Computed values

Mg$_{2}$CaSb$_{2}$ in P$\bar{3}$m1, at T = 600 K / r2SCAN+rVV10 / frequency below which heat is carried in 100 nm grains (50%): 60 cm-1 / frequency below which heat is carried in 100 nm grains (90%): 106 cm-1
Nd3CuGeS7 in P63, for T = 600 K / r2SCAN meta-GGA / frequency below which heat is carried in 100 nm grains (50%): 43 cm-1 / frequency below which heat is carried in 100 nm grains (90%): 95 cm-1
spinel Sc$_{2}$CdSe$_{4}$, at T = 600 K / r2SCAN+rVV10 / frequency below which heat is carried in 100 nm grains (50%): 42 cm-1 / frequency below which heat is carried in 100 nm grains (90%): 148 cm-1
SnMnO$_{4}$ in I$\bar{4}$m2, at T = 300 K / r2SCAN+U / frequency below which heat is carried in 100 nm grains (50%): 106 cm-1 / frequency below which heat is carried in 100 nm grains (90%): 268 cm-1
In$_{2}$SrSe$_{4}$ in Cccm, at T = 600 K / r2SCAN+rVV10 / frequency below which heat is carried in 100 nm grains (50%): 37 cm-1 / frequency below which heat is carried in 100 nm grains (90%): 100 cm-1
PtPdBaO$_{6}$ in P312, at T = 300 K / r2SCAN meta-GGA / frequency below which heat is carried in 100 nm grains (50%): 71 cm-1 / frequency below which heat is carried in 100 nm grains (90%): 241 cm-1
Ba4InTaO8 in Cmmm, at 600 K / r2SCAN meta-GGA / frequency below which heat is carried in 100 nm grains (50%): 60 cm-1 / frequency below which heat is carried in 100 nm grains (90%): 339 cm-1
MgHfN2 in R-3m, at 600 K / r2SCAN meta-GGA / frequency below which heat is carried in 100 nm grains (50%): 132 cm-1 / frequency below which heat is carried in 100 nm grains (90%): 368 cm-1